First-principles data

At the r²SCAN level, hexagonal LaPd₆Si₃ [#187] shows a formation energy of -0.7 eV/atom.